Y2Co2Cu in Immm, (101) surface, half a layer of Cu termination above Y by r2SCAN meta-GGA -> outer atoms move out from slab middle (Cu) -0.26 Å
Sc3CuO in P4/mbm, (100) surface, Sc termination above ScCuO by r2SCAN meta-GGA -> outer atoms move out from slab middle (Sc) -0.16 Å
Gd4Zr3O12 in P-1, (01-2) surface, 2 O termination above O by r2SCAN meta-GGA -> outer atoms move out from slab middle (O) -0.11 Å
ScSbTe3 in Pnma, (102) surface, Te termination above Sc by r²SCAN+rVV10 -> outer atoms move out from slab middle (Te) -0.03 Å
BaFe2P2 in I4/mmm, (001) surface, half a layer of Ba termination above P by r2SCAN meta-GGA -> outer atoms move out from slab middle (Ba) -0.37 Å
KGdW2O8 in C2/c, (11-1) surface, ending in O over K by r2SCAN meta-GGA -> outer atoms move out from slab middle (O) 0.03 Å
famatinite Cu3SbS4 in I-42m, (102) surface, S termination above Cu3SbS2 by r2SCAN meta-GGA -> outer atoms move out from slab middle (S) -0.12 Å
SrAu2 in Imma, (001) surface, Sr termination above 2 Au by r2SCAN meta-GGA -> outer atoms move out from slab middle (Sr) -0.32 Å
cuprostibite (dicopper antimonide), (100) surface, Cu2Sb termination above Cu2Sb by r2SCAN meta-GGA -> outer atoms move out from slab middle (Cu) -0.22 Å, outer atoms move out from slab middle (Sb) 0.10 Å
cubic Laves phase SrPd2 in Fd-3m, (110) surface, ending in half a plane of Pd over SrPd by r2SCAN meta-GGA -> outer atoms move out from slab middle (Pd) -0.21 Å
NdNi2Si2 in I4/mmm, (101) surface, ending in Si over Ni by r2SCAN meta-GGA -> outer atoms move out from slab middle (Si) -0.04 Å
RuO2 in Pa-3, (110) surface, ending in O over Ru2O2 by r2SCAN meta-GGA -> outer atoms move out from slab middle (O) 0.04 Å
Sr2NiUO6 in P21/c, (001) surface, half a layer of Sr2O2 termination above 2 O by r²SCAN+U -> outer atoms move out from slab middle (Sr) -0.32 Å, outer atoms move out from slab middle (O) -0.03 Å
K2NaFeO3 in Cmme, (101) surface, KFe termination above 2 O by r²SCAN+U -> outer atoms move out from slab middle (Fe) -0.27 Å, outer atoms move out from slab middle (K) -0.18 Å
BeP2 (beryllium diphosphide) in P41212, (111) surface, half a layer of Be termination above BeP by r2SCAN meta-GGA -> outer atoms move out from slab middle (Be) -0.67 Å
ZrNb2C2 in Immm, (011) surface, Nb termination above C by r2SCAN meta-GGA -> outer atoms move out from slab middle (Nb) -0.13 Å